Calculated properties

r2SCAN meta-GGA gives an O atom (bonded to 1 In, 1 Ga and 1 Zn; to 1 In, 1 Ga and 2 Zn without the defect; 3.86 Å from the defect) at interstitial H (charge -1; as a hydroxyl; nearest metals Zn at 2.4 Å, Zn at 2.5 Å, Zn at 2.6 Å, Ga at 2.6 Å and Zn at 3.0 Å) in a-InGaZnO (In:Ga:Zn = 1:3:6) (remark: not checked against measurements; a learned potential made the glass; metals trap two of the electrons, and in HSE06 such forms are almost never as stable as charge +1; includes a lasting rearrangement of the glass; without the cell's charged background, about 0.2 eV higher per unit of positive charge; with the core hole its sign may differ) an O 1s binding energy shift in the initial-state approximation, relative to the O mean in the pristine film of -0.52 eV and an O 1s binding energy shift in the initial-state approximation, relative to the same atom without the defect of -0.47 eV.

PBEsol on HSE06 geometries predicts that N on O's site in rutile SnO2 [P42/mnm] (charge +1, spin 1, about Cs symmetry, nucleus: Sn with 5 O at 1.99 to 2.06 Å and 1 N at 2.43 Å, 2.43 Å from the atom with the most spin) (remark: this charge is never the stable one; the isotropic part lacks core polarization) has a Fermi contact term of the ¹¹⁹Sn hyperfine interaction of 188 MHz and an A_dip(¹¹⁹Sn) (A∥ = A_iso + 2A_dip) of -5.42 MHz.